Simulation summary

O vacancy trapping two H in amorphous InGaZnO4 prepared by cooling at 270 K/ps / HISS (remark: a learned potential made the glass; not checked against measurements) / standard deviation over sites of the lowest single-hop barrier (charge 0, H moves among the metals) 0.66 eV / standard deviation over sites of the lowest single-hop barrier (charge 0, from two H on metals to one H on metal and a hydroxyl) 0.51 eV
an O vacancy in amorphous In-Ga-Zn oxide (In:Ga:Zn = 2:1:3) / HSE06 (relaxed in HSE06) (remark: a learned potential made the glass; not checked against measurements) / standard deviation over sites of the lowest single-hop barrier (charge +2, the vacancy moves) 0.27 eV
oxygen vacancy (V_O) in amorphous indium gallium zinc oxide with In:Ga:Zn = 1:1:4 / DD-PBE0 (remark: a learned potential made the glass; not checked against measurements) / standard deviation over sites of the lowest single-hop barrier (charge +2, the vacancy moves) 0.33 eV
H-occupied O vacancy in amorphous In-Zn oxide with In:Zn = 2:1 / r²SCAN (remark: a learned potential made the glass; not checked against measurements; in r2SCAN it would probably ionise first at some sites) / standard deviation over sites of the lowest single-hop barrier (charge +1, from H on metal to a hydroxyl) 0.38 eV / standard deviation over sites of the lowest single-hop barrier (charge +1, H moves among the metals) 0.44 eV